compound & system & functional & remark & result \\
\hline
[Pt(C3H4N2)(H2O)3]²⁺ in aqueous solution & square planar, singlet, ligand bound by 1 ring N, protonated at ring N; ligand, in any protonation state: imidazole & B3LYP-D4/C-PCM with no outer waters & - & distance from the most positive H to its bonded O atom 0.976 angstrom; zero-point vibrational energy (ZPVE) 398.6 kJ mol⁻¹; coordination number of the Pt center 4 \\
[Al(C3H5O3)(H2O)4]²⁺ in aqueous solution & octahedral, singlet, ligand bound by 1 alcohol OH and 1 carboxyl O, protonated at coordinated alcohol O; ligand, in any protonation state: L-lactate & B3LYP-D4/C-PCM with no outer waters & - & distance from the most positive H to its bonded O atom 0.973 angstrom; zero-point vibrational energy (ZPVE) 491.2 kJ mol⁻¹; coordination number of the Al center 6 \\
[InCl(H2O)5]²⁺ in aqueous solution & octahedral, singlet & B3LYP-D4/C-PCM with no outer waters & - & distance from the most positive H to its bonded O atom 0.973 angstrom; zero-point vibrational energy (ZPVE) 327.2 kJ mol⁻¹; coordination number of the In center 6 \\
[Ga(C3H4N2)(H2O)5]³⁺(aq) & octahedral, singlet, ligand bound by 1 ring N, protonated at ring N; ligand, in any protonation state: pyrazole & B3LYP-D4/C-PCM with no outer waters & - & distance from the most positive H to its bonded O atom 0.974 angstrom; zero-point vibrational energy (ZPVE) 526.1 kJ mol⁻¹; coordination number of the Ga center 6 \\
aqueous-phase [Zr(HPO4)(H2PO4)(OH)(H2O)4] & pentagonal bipyramidal, singlet, ligand bound by 2 phosphoryl O, protonated at phosphoryl O ×3; ligand, in any protonation state: phosphate & B3LYP-D4/C-PCM with no outer waters & - & distance from the most positive H to its bonded O atom 0.972 angstrom; zero-point vibrational energy (ZPVE) 470.7 kJ mol⁻¹; coordination number of the Zr center 7 \\
aqueous-phase [Hf(HPO4)(H2PO4)(OH)(H2O)3] & pentagonal bipyramidal, singlet, ligand bound by 3 phosphoryl O, protonated at phosphoryl O ×3; ligand, in any protonation state: phosphate & B3LYP-D4/C-PCM with no outer waters & - & distance from the most positive H to its bonded O atom 0.973 angstrom; zero-point vibrational energy (ZPVE) 402.8 kJ mol⁻¹; coordination number of the Hf center 7 \\
[Si(C3H2O4)(OH)3]⁻ dissolved in water & trigonal bipyramidal, singlet, ligand bound by 2 carboxyl O; ligand, in any protonation state: malonate & B3LYP-D4/C-PCM with no outer waters & - & distance from the most positive H to its bonded O atom 0.968 angstrom; zero-point vibrational energy (ZPVE) 261.9 kJ mol⁻¹; coordination number of the Si center 5 \\
aqueous [Ce(OH)(H2O)7]³⁺ & dodecahedral, singlet & B3LYP-D4/C-PCM with no outer waters & - & distance from the most positive H to its bonded O atom 0.972 angstrom; zero-point vibrational energy (ZPVE) 471.1 kJ mol⁻¹; coordination number of the Ce center 8 \\
[Ca(C2H4O7P2)(H2O)4]²⁻ in aqueous solution & distorted pentagonal bipyramidal, singlet, ligand bound by 3 phosphoryl O, protonated at alcohol O; ligand, in any protonation state: 1-hydroxyethane-1,1-diphosphonate & B3LYP-D4/C-PCM with no outer waters & - & distance from the most positive H to its bonded O atom 0.969 angstrom; zero-point vibrational energy (ZPVE) 472.0 kJ mol⁻¹; coordination number of the Ca center 7 \\
[Ce(C2HO4)(H2O)7]²⁺ in aqueous solution & capped square antiprismatic, doublet, ligand bound by 2 carboxyl O, protonated at carboxyl O; ligand, in any protonation state: oxalate & B3LYP-D4/C-PCM with no outer waters & - & distance from the most positive H to its bonded O atom 0.983 angstrom; zero-point vibrational energy (ZPVE) 535.8 kJ mol⁻¹; coordination number of the Ce center 9 \\
[WO2(C2O4)(OH)(H2O)]⁻ dissolved in water & distorted octahedral, singlet, ligand bound by 2 carboxyl O; ligand, in any protonation state: oxalate & B3LYP-D4/C-PCM with no outer waters & - & distance from the most positive H to its bonded O atom 0.971 angstrom; zero-point vibrational energy (ZPVE) 184.4 kJ mol⁻¹; coordination number of the W center 6 \\
aqueous-phase [Sb(C3H2O4)(OH)(H2O)] & seesaw, singlet, ligand bound by 2 carboxyl O; ligand, in any protonation state: malonate & B3LYP-D4/C-PCM with no outer waters & - & distance from the most positive H to its bonded O atom 0.973 angstrom; zero-point vibrational energy (ZPVE) 239.7 kJ mol⁻¹; coordination number of the Sb center 4 \\
aqueous-phase [Au(OH)3(H2O)] & square planar, singlet & B3LYP-D4/C-PCM with no outer waters & - & distance from the most positive H to its bonded O atom 0.976 angstrom; zero-point vibrational energy (ZPVE) 169.8 kJ mol⁻¹; coordination number of the Au center 4 \\
[Y(C2O4)(H2O)7]⁺(aq) & tricapped trigonal prismatic, singlet, ligand bound by 2 carboxyl O; ligand, in any protonation state: oxalate & B3LYP-D4/C-PCM with no outer waters & - & distance from the most positive H to its bonded O atom 0.969 angstrom; zero-point vibrational energy (ZPVE) 515.2 kJ mol⁻¹; coordination number of the Y center 9 \\
[MoO3(C2H4NO2)(H2O)]⁻ dissolved in water & distorted octahedral, singlet, ligand bound by 1 amine N and 1 carboxyl O; ligand, in any protonation state: glycinate & B3LYP-D4/C-PCM with no outer waters & - & distance from the most positive H to its bonded O atom 0.970 angstrom; zero-point vibrational energy (ZPVE) 274.0 kJ mol⁻¹; coordination number of the Mo center 6 \\
[Ga(HO2)(H2O)5]²⁺ in aqueous solution & octahedral, singlet, ligand bound by 1 O, protonated at O; ligand, in any protonation state: peroxide & B3LYP-D4/C-PCM with no outer waters & - & distance from the most positive H to its bonded O atom 0.974 angstrom; zero-point vibrational energy (ZPVE) 375.0 kJ mol⁻¹; coordination number of the Ga center 6 \\
[VO(OH)3(H2O)]⁻ dissolved in water & distorted trigonal bipyramidal, doublet & B3LYP-D4/C-PCM with no outer waters & - & distance from the most positive H to its bonded O atom 0.971 angstrom; zero-point vibrational energy (ZPVE) 174.5 kJ mol⁻¹; coordination number of the V center 5 \\
[Pb(NH3)2(OH)(H2O)]⁺(aq) & distorted seesaw, singlet & B3LYP-D4/C-PCM with no outer waters & - & distance from the most positive H to its bonded O atom 0.970 angstrom; zero-point vibrational energy (ZPVE) 286.2 kJ mol⁻¹; coordination number of the Pb center 4 \\
[VO(O2)2(H2O)]⁻ dissolved in water & roughly pentagonal pyramidal, singlet, ligand bound by 4 O; ligand, in any protonation state: peroxide & B3LYP-D4/C-PCM with no outer waters & - & distance from the most positive H to its bonded O atom 0.972 angstrom; zero-point vibrational energy (ZPVE) 105.1 kJ mol⁻¹; coordination number of the V center 6 \\
[MoOF4(OH)]⁻ dissolved in water & octahedral, singlet & B3LYP-D4/C-PCM with no outer waters & - & distance from the most positive H to its bonded O atom 0.975 angstrom; zero-point vibrational energy (ZPVE) 64.4 kJ mol⁻¹; coordination number of the Mo center 6 \\
aqueous [Cd(H2PO4)(H2O)5]⁺ & octahedral, singlet, ligand bound by 1 phosphoryl O, protonated at phosphoryl O ×2; ligand, in any protonation state: phosphate & B3LYP-D4/C-PCM with no outer waters & - & distance from the most positive H to its bonded O atom 0.973 angstrom; zero-point vibrational energy (ZPVE) 420.2 kJ mol⁻¹; coordination number of the Cd center 6 \\
[Sc(H2PO4)(H2O)5]²⁺ in aqueous solution & octahedral, singlet, ligand bound by 1 phosphoryl O, protonated at phosphoryl O ×2; ligand, in any protonation state: phosphate & B3LYP-D4/C-PCM with no outer waters & - & distance from the most positive H to its bonded O atom 0.972 angstrom; zero-point vibrational energy (ZPVE) 416.3 kJ mol⁻¹; coordination number of the Sc center 6 \\
aqueous-phase [Si(H3SiO4)2(OH)2] & tetrahedral, singlet, ligand bound by 2 O, protonated at O ×6; ligand, in any protonation state: silicate & B3LYP-D4/C-PCM with no outer waters & - & distance from the most positive H to its bonded O atom 0.970 angstrom; zero-point vibrational energy (ZPVE) 332.7 kJ mol⁻¹; coordination number of the Si center 4 \\
[RuO(O2)(OH)3]⁻ dissolved in water & trigonal bipyramidal, triplet, ligand bound by 1 O; ligand, in any protonation state: peroxide & B3LYP-D4/C-PCM with no outer waters & a ligand is largely a radical, so the oxidation state is only formal & distance from the most positive H to its bonded O atom 0.976 angstrom; zero-point vibrational energy (ZPVE) 130.7 kJ mol⁻¹; coordination number of the Ru center 5 \\
[ZnI(H2O)5]⁺(aq) & octahedral, singlet & B3LYP-D4/C-PCM with no outer waters & - & distance from the most positive H to its bonded O atom 0.971 angstrom; zero-point vibrational energy (ZPVE) 321.3 kJ mol⁻¹; coordination number of the Zn center 6 \\
[Co(C2H3O2)(H2O)5]²⁺ in aqueous solution & octahedral, singlet, ligand bound by 1 carboxyl O; ligand, in any protonation state: acetate & B3LYP-D4/C-PCM with no outer waters & - & distance from the most positive H to its bonded O atom 0.975 angstrom; zero-point vibrational energy (ZPVE) 476.8 kJ mol⁻¹; coordination number of the Co center 6 \\
aqueous-phase [Si(C2O4)2(H2O)2] & octahedral, singlet, ligand bound by 4 carboxyl O; ligand, in any protonation state: oxalate & B3LYP-D4/C-PCM with no outer waters & - & distance from the most positive H to its bonded O atom 0.976 angstrom; zero-point vibrational energy (ZPVE) 285.7 kJ mol⁻¹; coordination number of the Si center 6 \\
aqueous [TiBr(OH)3(H2O)2] & distorted octahedral, singlet & B3LYP-D4/C-PCM with no outer waters & - & distance from the most positive H to its bonded O atom 0.972 angstrom; zero-point vibrational energy (ZPVE) 228.1 kJ mol⁻¹; coordination number of the Ti center 6 \\
aqueous-phase [VO(H3SiO4)(OH)2] & tetrahedral, singlet, ligand bound by 1 O, protonated at O ×3; ligand, in any protonation state: silicate & B3LYP-D4/C-PCM with no outer waters & - & distance from the most positive H to its bonded O atom 0.974 angstrom; zero-point vibrational energy (ZPVE) 201.6 kJ mol⁻¹; coordination number of the V center 4 \\
aqueous-phase [Mn(C6H4O2)(H2O)4] & octahedral, sextet, ligand bound by 2 phenolic O; ligand, in any protonation state: catecholate & B3LYP-D4/C-PCM with no outer waters & - & distance from the most positive H to its bonded O atom 0.970 angstrom; zero-point vibrational energy (ZPVE) 473.1 kJ mol⁻¹; coordination number of the Mn center 6 \\
[Co(C3H4N2)(OH)(H2O)4]²⁺ in aqueous solution & octahedral, singlet, ligand bound by 1 ring N, protonated at ring N; ligand, in any protonation state: pyrazole & B3LYP-D4/C-PCM with no outer waters & - & distance from the most positive H to its bonded O atom 0.974 angstrom; zero-point vibrational energy (ZPVE) 502.3 kJ mol⁻¹; coordination number of the Co center 6 \\
aqueous-phase [Hf(NH2O)(OH)3(H2O)2] & distorted pentagonal bipyramidal, singlet, ligand bound by 1 O on N and 1 amine N; ligand, in any protonation state: hydroxylamine & B3LYP-D4/C-PCM with no outer waters & - & distance from the most positive H to its bonded O atom 0.971 angstrom; zero-point vibrational energy (ZPVE) 304.4 kJ mol⁻¹; coordination number of the Hf center 7 \\